DFT results

Formula  Space group  Case  Method  Remark  Result
InGaZnO4  P2/m  Sb on Ga's site, Ga and Zn ordered in rows, charge 0  r2SCAN meta-GGA  such values missed their lab check, which had only other elements  initial-state Zn 2p binding-energy shift from the perfect crystal (mean over 2 atoms 3.1 Å from the defect's centre) 0.08 eV; initial-state Zn 2p binding-energy shift from the perfect crystal (mean over 2 atoms 3.2 Å from the defect's centre) -0.01 eV; initial-state Ga 2p binding-energy shift from the perfect crystal (one atom 3.3 Å from the defect's centre) 0.22 eV; initial-state Ga 2p binding-energy shift from the perfect crystal (mean over 2 atoms 3.5 Å from the defect's centre) -0.12 eV; initial-state Zn 2p binding-energy shift from the perfect crystal (mean over 2 atoms 3.5 Å from the defect's centre) 0.18 eV
zinc-blende ZnS  F-43m  Al on Zn's site next to a vacancy of S, charge -1  r2SCAN meta-GGA  such values missed their lab check, which had only other elements  initial-state Zn 2p binding-energy shift from the perfect crystal (one atom 1.8 Å from the defect's centre) -0.51 eV; initial-state Zn 2p binding-energy shift from the perfect crystal (mean over 2 atoms 2.6 Å from the defect's centre) -0.72 eV; initial-state S 2p binding-energy shift from the perfect crystal (one atom 2.8 Å from the defect's centre) 0.01 eV; initial-state S 2p binding-energy shift from the perfect crystal (mean over 2 atoms 3.0 Å from the defect's centre) -0.20 eV; initial-state S 2p binding-energy shift from the perfect crystal (mean over 4 atoms 3.7 Å from the defect's centre) -0.49 eV; initial-state Zn 2p binding-energy shift from the perfect crystal (mean over 2 atoms 3.9 Å from the defect's centre) -0.27 eV